First-principles data

* MgScCu₂ (space group Fm-3m, No. 225): HSEsol min. optical phonon freq. at Γ (imag. as negative) 94.14 cm⁻¹
* CoNi₃ (space group R-3m, No. 166), +2.4% biaxial (0001) strain at constant perpendicular cell length: DFT (r2SCAN) min. optical phonon freq. at Γ (imag. as negative) 100.3 cm⁻¹
* RbScMgBr6 (space group P312): DFT (PBEsol) min. optical phonon freq. at Γ (imag. as negative) 38.59 cm⁻¹, one-third of the trace of the high-frequency dielectric tensor 3.147, directionally averaged long-wavelength refractive index 1.774, double refraction (ne − no) -0.148
* V₃Mo₃Al₂C₄ (space group P-3m1, No. 164): PET-OMat-S (machine-learned potential) min. optical phonon freq. at Γ (imag. as negative) 65.87 cm⁻¹
* TaReS₃Se (space group P3m1, No. 156): r2SCAN+D3(BJ) min. optical phonon freq. at Γ (imag. as negative) 23.36 cm⁻¹
* Mg₃BN₃ (space group P6₃/mmc, No. 194), ε_biax = +0.5% in the (11-20) plane: DFT (PBEsol) min. optical phonon freq. at Γ (imag. as negative) 51.45 cm⁻¹
* CaPdBi2O6 (space group R3), on the lattice of SrPdBi2O6: DFT (PBEsol) min. optical phonon freq. at Γ (imag. as negative) 65.85 cm⁻¹
* Ir2Al2Ge (space group P-3m1): hybrid DFT (HSE06) min. optical phonon freq. at Γ (imag. as negative) 124.1 cm⁻¹
* KLaTi2O6 (space group C2/m): r2SCAN+D3(BJ)-ATM min. optical phonon freq. at Γ (imag. as negative) 34.57 cm⁻¹, one-third of the trace of the high-frequency dielectric tensor 3.497, directionally averaged long-wavelength refractive index 1.870
* Ta₂Ti₂GeSi (space group P4mm, No. 99): DFT (PBEsol) min. optical phonon freq. at Γ (imag. as negative) 83.65 cm⁻¹, phonon-limited in-plane resistivity ρab at 300 K 14.05 μΩ cm, 300 K lattice-scattering resistivity along c 41.63 μΩ cm, λe-ph 0.277, conduction-electron mean free path at 300 K 7.520 nm
* Zn5SSe4 (space group R3m): DFT (r2SCAN) min. optical phonon freq. at Γ (imag. as negative) 39.21 cm⁻¹, orientation-averaged phonon thermal conductivity at 300 K 14.35 W/(m·K), in-plane (⊥ c) lattice thermal conductivity at 300 K 15.35 W/(m·K), orientation-averaged phonon thermal conductivity at 300 K for isotopically pure material 14.99 W/(m·K)
* SnGeSe₄ (space group C2, No. 5): DFT (r2SCAN) min. optical phonon freq. at Γ (imag. as negative) 50.51 cm⁻¹